Ba2TiSi2O8 (P4bm), N on O's site, site 2b at 0.5 0 0.37 by DD-RSH-CAM => (+1/0) thermodynamic transition level above the valence band edge 2.19 eV, donor ionization energy (+1/0) 6.21 eV, acceptor ionization energy (0/−1) 3.65 eV, (0/−1) thermodynamic transition level below the conduction band edge 4.75 eV